r2SCAN meta-GGA run on ErRh2Si2 (space group I4/mmm) finished: B_0 = 171 GPa
r2SCAN meta-GGA run on B2 ScZn (space group Pm-3m), substrate: sapphire(0001) finished: ε_misfit (best simple match on α-Al₂O₃(0001)) = 1.0 %, lattice-mismatch strain for the best symmetry-conserving match to an α-Al2O3(0001) substrate = 1.0 %, film strain on (0001) sapphire in the best-matching simple epitaxial relationship with symmetry preserved = 1 %, minimum lattice-matching area on a sapphire(0001) substrate at 2% tolerance = 20 Å²
r2SCAN meta-GGA run on Sc3Mg4Al (space group I4/mmm) (remark: the magnetic order is undecided) finished: magnetic moment per atom = 0.00 μB per atom
Kwant, on bands from HSE06 with spin-orbit coupling run on strontium trisulfide (SrS3) (space group Aea2) finished: tunnel diode peak current density J_P = -3.14 log₁₀ of A/cm², zero-bias specific tunnel resistance = 1.2 log₁₀ of Ω cm², tunnelling current density under 0.3 V reverse bias = 0.1 log₁₀ of A/cm²
PBE0 run on monoclinic hafnia (space group P2_1/c) finished: static relative permittivity = 16.8; vs experiment: static permittivity = 17 (monoclinic)
DFT (PBEsol) run on CdBeS2(100) (space group Pna2_1) finished: surface energy per unit area = 0.49 J/m2
AMSET without the carriers' screening of phonons (r2SCAN's bands fitted to HSE06's, with spin-orbit coupling) run on Ge8Se7S (space group P-1) finished: fraction of hole scattering due to polar phonons in the pure crystal at 600 K = 89 %, ratio of the maximum p-type power factor along the best axis to the worst-axis power factor at the same carrier concentration (AMSET, 600 K) = 2.0, AMSET best-axis power factor S²σ at optimal hole doping at 600 K = 20.2 μW/(cm K²), σ (p = 10¹⁹ cm⁻³, 600 K, AMSET) = 22 S/cm, μ_h (p = 10¹⁹ cm⁻³, 600 K, AMSET) = 14 cm² V⁻¹ s⁻¹
r2SCAN+rVV10 run on Mg3BiSb (space group P3m1) finished: B_0 = 45 GPa
r2SCAN+rVV10 run on Ti4Ni2As3 (space group Amm2) finished: mass per unit volume = 6.91 g/cc, energy above the lowest-energy combination of other phases = 21 meV atom⁻¹, atomization energy per atom = 5.18 eV/atom, total DOS at the Fermi energy = 0.57 per eV per atom
r2SCAN+rVV10 run on Sc7Pt2Te2 (space group Imm2) finished: mass per unit volume = 6.52 g/cc, energy above the lowest-energy combination of other phases = 2 meV atom⁻¹, atomization energy per atom = 5.31 eV/atom, total DOS at the Fermi energy = 0.74 per eV per atom
r2SCAN meta-GGA run on YbHg2(21-32) (space group P6/mmm) finished: work function φ = 3.42 eV
r2SCAN meta-GGA run on Ag5Sn3(113) (space group Cmcm) finished: surface energy per unit area = 0.50 J/m2